DFT results

gaseous GeEt3Cl, name: chlorotriethylgermane by ωB97M-V//ωB97X-D3(BJ) → contribution of carbon 2p atomic orbitals to the molecular orbital that loses an electron on vertical ionization 54 %, contribution of chlorine 3p atomic orbitals to the molecular orbital that loses an electron on vertical ionization 19 %, contribution of germanium 4p atomic orbitals to the molecular orbital that loses an electron on vertical ionization 12 %, contribution of hydrogen 1s atomic orbitals to the molecular orbital that loses an electron on vertical ionization 12 %, RMS radius of the vertically ionized orbital 2.2 Å